VNi$_{7}$Ge$_{2}$ in I4/mmm; AM05; N(E) within ~0.2 eV of E$_{F}$: 0.428 states/eV per atom
AgC$_{2}$N$_{3}$ in Cmcm, +2% uniaxial strain along [001], other dimensions held; LAK (remark: doubtful); directionally averaged hole effective mass (harmonic mean): 1.180 m_e
W5SiN6 in P3m1; DFT-PBEsol; incompressibility: 312 GPa
LiTiPtGa in F$\bar{4}$3m; DFT (LDA) (remark: doubtful); directionally averaged hole effective mass (harmonic mean): 1.081 m_e
La$_{2}$ScInO$_{6}$ in P2$_{1}$/c, at 6 GPa; DFT-HSE06; theoretical band-gap energy: 5.53 eV
Mg$_{2}$Ge in P$\bar{6}$2m; LAK; atomic volume: 20.0 A^3/atom
HgTe in P6$_{3}$/mmc, at 2 GPa; optB86b-vdW; N(E) within ~0.2 eV of E$_{F}$: 0.527 states/eV per atom; avg. Fermi velocity v$_{F}$: 3.577 10⁵ m/s
CoNi$_{5}$ in Cmmm; DFT-r2SCAN; magnetization M: 0.91 μB per atom
ScTiPbN in P$\bar{3}$m1; DFT-HSE06 (remark: without LO-TO splitting); top zone-centre optical mode: 552 1/cm
ordered MgSe$_{0.5}$Te$_{0.5}$ in Cm, Cm order; DFT-r2SCAN; directionally averaged hole effective mass (harmonic mean): 0.610 m_e; total energy with respect to the P3m1-ordered phase: -3.656 meV per atom
ordered MgSe$_{0.125}$Te$_{0.875}$ in Pmm2, +4.5% uniaxial strain along [010]; DFT (LDA); theoretical min. direct gap: 1.865 eV
Y$_{2}$IrPd$_{3}$ in R$\bar{3}$m, at 12 GPa; HISS; N(E) within ~0.2 eV of E$_{F}$: 0.532 states/eV per atom